Simulation summary

Q: What does PBEsol on HSE06 geometries give for Nb_Hf–H_i in monoclinic hafnium dioxide [P21/c, monoclinic] (charge -1, spin 1/2, about C1 symmetry, nucleus: O with 2 Hf at 2.02 to 2.11 Å and 1 Nb at 2.08 Å, 2.08 Å from the atom with the most spin)?
A: The isotropic ¹⁷O hyperfine coupling a is 4.89 MHz, the axial ¹⁷O hyperfine coupling b (A∥ = a + 2b) is -3.34 MHz, the quadrupole coupling eQVzz/h of ¹⁷O is -1.08 MHz and the net spin on the atom (in its Voronoi cell) is 0.041 electrons.

Q: What does r2SCAN on HSE06 geometries give for Zr_Al–H_i in alpha-aluminium oxide [R-3c, rhombohedral] (charge +1, spin 1/2, about C1 symmetry, nucleus: O with 1 H at 1.59 Å and 4 Al at 1.90 to 2.04 Å, 1.59 Å from the atom with the most spin) (remark: this charge is never the stable one; in a test radical the isotropic part was over 25% off the all-electron value)?
A: The isotropic ¹⁷O hyperfine coupling a is -97.1 MHz and the axial ¹⁷O hyperfine coupling b (A∥ = a + 2b) is -27.7 MHz.